First-principles data

crystal & case & functional & remark & binding energy versus interstitial H 5.2 Å into amorphous Al$_{2}$O$_{3}$, positive if bound, p-type limit with E$_{F}$ at the a-InGaZnO$_{4}$ VBM [eV] & E$_{b}$(H) referenced to H interstitial 5.2 Å inside a-Al$_{2}$O$_{3}$, bound > 0, E$_{F}$ = midgap of a-InGaZnO$_{4}$ [eV] & binding energy of H relative to interstitial H at 5.2 Å into the amorphous Al$_{2}$O$_{3}$, positive for bound, E$_{F}$ at the a-InGaZnO$_{4}$ CBM [eV] \\
\hline
defect complex of Ti_Al and H near the interface of amorphous Al$_{2}$O$_{3}$ on amorphous InGaZnO$_{4}$ & 1.3 Å into the amorphous Al2O3 from interface 1 & r²SCAN & one site in one model; the passivant doesn't stay bonded at the defect; its depth differs with its charge; not checked against measurements & 0.14 & 0.14 & 0.14 \\